- rutile-type SiO2, arsenic atom occupying a silicon lattice site, 1 of 8 replaced: MS-PBEl calculated gap between filled and empty levels 0.000 eV
- tetragonal NiTaO4 (110) surface in I41md, thickness t = 9.3 Å: N12-SX calculated band gap 2.4 eV
- orthorhombic Al2O3 (100) surface in Cmc21, thickness t = 19.4 Å: hybrid DFT (HSE06) ionization energy 9.8 eV
- hexagonal MgMoN2 in P63/mmc, scandium atom occupying a magnesium lattice site, 25% Sc-doped: DFT (r2SCAN) (remark: doubtful) lattice constant c 10.59 Å
- monoclinic Ga3B3NAs5 in P2, neutral interstitial nitrogen, 24-site supercell: DFT (r2SCAN) largest shift of a host atom 0.586 Å
- Hf2PdAu3 in P4mm, (110) surface, 9.9 Å film: r²SCAN+rVV10+SOC density of states within about 0.2 eV of the Fermi level 0.473 states/eV per atom
- tetragonal Cs2Ca2PSb in P4mm: PET-OMat-S (machine-learned potential) volume 40 Å³/atom
- trigonal KNiAu3C6N6 in P312, neutral nitrogen-on-carbon antisite, 34-site supercell: DD-r²SCANH calculated gap between filled and empty levels 2.021 eV, net spin moment of the cell 3 μB, largest spin moment on one atom 1.765 μB
- ScZrTi2P2 in I4mm: PBEsol+DMFT largest lasting moment of a d shell in the paramagnet 0.232 μB, largest instantaneous moment of a d shell 1.648 μB
- wurtzite-derived Mg2PN3, iridium atom occupying a magnesium lattice site, 1 of 12 replaced: hybrid DFT (HSE06) lattice constant a 9.778 Å, lattice constant b 5.654 Å, lattice constant c 4.671 Å, mean distance from the doped site to its 4 nearest neighbours 2.173 Å, change in volume per atom 0.139 %
- CrB-type ZrAl in Cmcm: HISS density of states within about 0.4 eV of the Fermi level 0.486 states/eV per atom
- monoclinic BaAg2SiSe2Te2 (100) surface in C2, thickness t = 14.7 Å: HISS (remark: doubtful: the cells may differ in a second way, such as a distortion that only some of them made, so their differences needn't come from the stated change) ionization energy 5.9 eV
- orthorhombic BaSrCdPBi (100) surface in Cmc21, thickness t = 9.2 Å: DFT (r2SCAN) surface energy 0.7 J/m2
- tetragonal Tl2HgSnTe4 (100) surface in I-42m, thickness t = 16.8 Å: optB88-vdW calculated band gap 0.6 eV
- tetragonal MgC2 (110) surface in P42/mnm, thickness t = 8.3 Å: hybrid DFT (HSE06) surface energy 0.8 J/m2
- orthorhombic Zr5Ti5Ge6 in Amm2, aluminum atom occupying a germanium lattice site (site 1 of 4), 1 of 12 replaced: DFT (r2SCAN) density of states within about 0.4 eV of the Fermi level 0.584 states/eV per atom
- tetragonal Ag2Sn (100) surface in I4/mmm, thickness t = 7.3 Å: DFT (PBEsol) work function 4.3 eV
- tetragonal Ba3LaAu4 in P4/mmm: DFT (r2SCAN) density of states within about 0.4 eV of the Fermi level 0.733 states/eV per atom
- tetragonal CuSnSb2 in I-42d: DFT (PBEsol) bulk modulus 55 GPa
- orthorhombic SiGe in Imm2, bismuth atom occupying a germanium lattice site (next to 4 Si), 1 of 16 replaced: DFT (PBEsol) substitution energy 1.4 eV
- trigonal Se in P3121, substitutional molybdenum dopant, 3.7% Mo-doped: BEEF-vdW (remark: doubtful: the moment doesn't fit the electron count, so bands are partly filled on this k-mesh) net spin moment of the cell 1 μB, largest spin moment on one atom 1.031 μB
- hexagonal Sr6Cu5AgZn6 in P-6: DFT (r2SCAN) formation energy -0.1 eV/atom
- rhombohedral Nb2V3Fe in R-3m, cobalt atom occupying an iron lattice site, 1 of 4 replaced: MACE-MPA-0 (machine-learned potential) substitution energy 0.0 eV
- cubic RbCaH3 in Pm-3m, yttrium atom occupying a calcium lattice site, 12.5% Y-doped: HLE17 net spin moment of the cell 1 μB, largest spin moment on one atom 0.404 μB